CsErZnSe3 [Cmcm], at 600 K; r2SCAN+rVV10; frequency below which heat is carried in 100 nm grains (50%) 44 cm-1; frequency below which heat is carried in 100 nm grains (90%) 132 cm-1
C10Cs [Im-3], T = 600 K; DFT-r2SCAN; cubic forces at classical thermal displacements percent of harmonic 13; four phonon percent of heat carrying phonons scattering 10; tunnelling percent of conductivity 48